First-principles data

crystal, case, method, remark, result
glassy 86TiO2·7.5Nb2O5·6.5PbO, -, r²SCAN+rVV10, a learned potential made the glass; this method failed its lab check; its conductivities tend to be low, k_AF (T = 300 K) 1.05 W/(m·K); D_th at 300 K 0.410 mm²/s
glassy Si36.36N18.18O45.45, "silicon-site niobium (NbSi), site-to-site average", HSE06, this method failed its lab check in oxides; a learned potential made the glass; HSE06 spreads holes too much in silica, (+1/0) donor level above the valence band 2.23 eV; (+1/0) donor level below the conduction band 3.22 eV; (0/-1) acceptor level above the valence band 4.13 eV; (0/-1) acceptor level below the conduction band 1.33 eV
glassy 47.1In2O3·26.5SnO2·19.1ZnO·7.4SiO2, -, r²SCAN+rVV10, a learned potential made the glass, mean Born charge of In 3.28 e; mean Born charge of O -2.10 e; mean Born charge of Si 3.31 e; mean Born charge of Sn 3.99 e; mean Born charge of Zn 2.16 e
glassy 53.8In2O3·38.5SnO2·7.7GeO2, -, r²SCAN+rVV10, a learned potential made the glass, specific heat capacity in the harmonic approximation at 500 K 0.426 J g⁻¹ K⁻¹; specific heat capacity in the harmonic approximation at 600 K 0.439 J g⁻¹ K⁻¹